Simulation summary

* CuPdS2 (Pmna): r²SCAN density 5.30 g/cm³, energy above competing phases 31 meV/atom, cohesive energy 3.82 eV/atom, states at Fermi level 0.29 per eV per atom